First-principles data

| Crystal | Space group | Method | Formation enthalpy [eV per atom] |
|---|---|---|---|
| Cd2MgS2Se | Imm2, orthorhombic | LDA | -0.9 |